DFT results

## initially bare Al(110), then modified (added Cl: 4.4 per nm²), recoil ejection of Cl from the surface, kick along the outward normal to the Cl atom, which has 1 Cl-Al bond to the surface and is outermost, 0.90 nm² cell at 0 K, one trajectory after a recoil of 4.973 eV
r2SCAN molecular dynamics results
force pulling the Cl back (at 116.24 fs): 0.28 eV/Å